Computed values

compound, space group, system, functional, remark, result
Bi2SiO5, Cmc21, "Cl on O's site, site 8b at 0.25 0.49 0.22", DD-RSH-CAM, further charges may be stable, transition level above valence band (+1/0) 4.81 eV; transition level below conduction band (+1/0) 0.11 eV
O₉Si₃SnSr, #188, antimony replacing tin, HSE06, -, transition level above valence band (+1/-1) 4.23 eV; transition level below conduction band (+1/-1) 1.50 eV
AlLaO₃, #63, "magnesium replacing lanthanum, 8e Wyckoff site, (x, y, z) = (0.33, 0, 0)", DD-RSH-CAM, -, transition level above valence band (0/-1) 2.42 eV; transition level below conduction band (0/-1) 5.38 eV
BBaO₄Sb, #62, oxygen self-interstitial, HSE06, further charges may be stable, transition level above valence band (0/-2) 2.63 eV; transition level below conduction band (0/-2) 2.20 eV